compound; space group; method; result
Sr6TeSe2S3; C2/m; r²SCAN+rVV10; "average Bader volume of Sr 19.4 Å³; average Bader volume of Te 47.5 Å³; average Bader volume of Se 41.2 Å³; average Bader volume of S 37.2 Å³"
hexagonal AuGe2In3Yb3; P-62m; r2SCAN meta-GGA; "average Bader volume of Yb 17.4 Å³; average Bader volume of Au 26.8 Å³; average Bader volume of In 23.1 Å³; average Bader volume of Ge 28.4 Å³"
BaMnCoAs2; I-4m2; r2SCAN meta-GGA; "average Bader volume of Ba 26.8 Å³; average Bader volume of Mn 13.1 Å³; average Bader volume of Co 14.3 Å³; average Bader volume of As 27.8 Å³"
ScZrCu6; Pmm2; r2SCAN meta-GGA; "average Bader volume of Sc 10.2 Å³; average Bader volume of Zr 13.4 Å³; average Bader volume of Cu 14.8 Å³"
hexagonal Ca2PtZn3; P6_3/mmc; r2SCAN meta-GGA; "average Bader volume of Ca 13.9 Å³; average Bader volume of Pt 28.0 Å³; average Bader volume of Zn 19.1 Å³"
BaZnV2O7; P21/c; r2SCAN meta-GGA; "average Bader volume of Ba 23.9 Å³; average Bader volume of Zn 10.0 Å³; average Bader volume of V 7.5 Å³; average Bader volume of O 15.3 Å³"
orthorhombic Ag3STe2; Cmcm; r²SCAN+rVV10; "average Bader volume of Ag 22.0 Å³; average Bader volume of Te 34.4 Å³; average Bader volume of S 23.8 Å³"
tetragonal Cu6NbTe8V; P-42m; r²SCAN+rVV10; "average Bader volume of Cu 15.9 Å³; average Bader volume of Nb 15.8 Å³; average Bader volume of V 11.7 Å³; average Bader volume of Te 35.4 Å³"
monoclinic AgCuGa2Se2Te2; C2; r²SCAN+rVV10; "average Bader volume of Ag 23.4 Å³; average Bader volume of Cu 16.3 Å³; average Bader volume of Ga 16.4 Å³; average Bader volume of Te 36.4 Å³; average Bader volume of Se 30.0 Å³"
cubic O6OsRa2; Fm-3m; r2SCAN meta-GGA; "average Bader volume of Ra 26.0 Å³; average Bader volume of Os 8.5 Å³; average Bader volume of O 14.5 Å³"
monoclinic GaSiZr2; P2_1/m; r2SCAN meta-GGA; "average Bader volume of Zr 15.7 Å³; average Bader volume of Ga 20.4 Å³; average Bader volume of Si 21.9 Å³"
tetragonal Al5Co4Ta; P4/mmm; r2SCAN meta-GGA; "average Bader volume of Ta 19.5 Å³; average Bader volume of Co 18.3 Å³; average Bader volume of Al 6.2 Å³"